Simulation summary

| crystal | case | method | result |
|---|---|---|---|
| gaseous CFCl | name: chlorofluoromethylene | ωB97X-D3(BJ) | net atomic charge of carbon in the Hirshfeld scheme 0.02 e; net atomic charge of fluorine in the Hirshfeld scheme -0.02 e; net atomic charge of chlorine in the Hirshfeld scheme 0.00 e |
| gaseous CFI3⁺ | doublet, rearranged, cation of: fluorotriiodomethane | ωB97X-D3(BJ) | net atomic charge of carbon in the Hirshfeld scheme 0.00 e; net atomic charge of fluorine in the Hirshfeld scheme -0.02 e; least positive Hirshfeld charge at a single I center 0.21 e; Hirshfeld charge of the most positive iodine atom 0.40 e; integrated spin density on the C atom (Hirshfeld partitioning) 0.02; integrated spin density on the F atom (Hirshfeld partitioning) 0.00 |
| gaseous CS2⁻ | doublet, anion of: carbon disulfide | ωB97X-D3(BJ) | net atomic charge of carbon in the Hirshfeld scheme -0.22 e; Hirshfeld charge q(S) per atom -0.39 e; integrated spin density on the C atom (Hirshfeld partitioning) 0.51; Hirshfeld ρs per S atom 0.24 |
| gaseous CH2ClI⁺ | doublet, cation of: chloroiodomethane | ωB97X-D3(BJ) | net atomic charge of carbon in the Hirshfeld scheme 0.00 e; Hirshfeld charge q(H) per atom 0.11 e; net atomic charge of chlorine in the Hirshfeld scheme 0.19 e; net atomic charge of iodine in the Hirshfeld scheme 0.60 e; integrated spin density on the C atom (Hirshfeld partitioning) 0.01; Hirshfeld ρs per H atom 0.00 |
| gaseous CF3⁻ | singlet, anion of: trifluoromethyl radical | ωB97X-D3(BJ) | net atomic charge of carbon in the Hirshfeld scheme -0.25 e; Hirshfeld charge q(F) per atom -0.25 e |
| gaseous CHClI | name: chloroiodomethyl radical | ωB97X-D3(BJ) | net atomic charge of carbon in the Hirshfeld scheme -0.11 e; net atomic charge of hydrogen in the Hirshfeld scheme 0.07 e; net atomic charge of chlorine in the Hirshfeld scheme 0.00 e; net atomic charge of iodine in the Hirshfeld scheme 0.05 e; integrated spin density on the C atom (Hirshfeld partitioning) 0.65; integrated spin density on the H atom (Hirshfeld partitioning) 0.04 |
| gaseous CHFBr⁺ | singlet, cation of: bromofluoromethyl radical | ωB97X-D3(BJ) | net atomic charge of carbon in the Hirshfeld scheme 0.29 e; net atomic charge of hydrogen in the Hirshfeld scheme 0.16 e; net atomic charge of fluorine in the Hirshfeld scheme 0.11 e; net atomic charge of bromine in the Hirshfeld scheme 0.44 e |
| gaseous CF3⁺ | singlet, cation of: trifluoromethyl radical | ωB97X-D3(BJ) | net atomic charge of carbon in the Hirshfeld scheme 0.57 e; Hirshfeld charge q(F) per atom 0.14 e |